First-principles data

Sr2Mo4Si3GeC2 (I4mm) | MACE-MPA-0 (machine-learned potential) | B$_{0}$: 134 GPa